atomic N adsorbed on Si(111), with one OH on each top Si atom, coverage 0.87 per nm² by r2SCAN+rVV10 (remark: a self-trapped state could be lower; the gap nearly closes, so it's sensitive to the cell and method; an idealized termination; a bond of the surface opens) → vacuum energy level shift on adsorption -0.15 eV, absolute Hirshfeld spin moment of the adsorbate 0.02 μ_B